{"compound": "Cr4 La1 N4", "space_group": "#87", "method": "r2SCAN+SOC", "orbital moments (spins along c, Cr) [μB]": -0.018}